r²SCAN run on Sr6Fe(CN2)2N3 [P2_12_12] finished: shear modulus = 29.0 GPa, Young's modulus = 75.3 GPa, Poisson ratio = 0.30, density = 4.16 g/cm³, hydrostatic bulk modulus = 61.0 GPa, universal anisotropy index = 0.18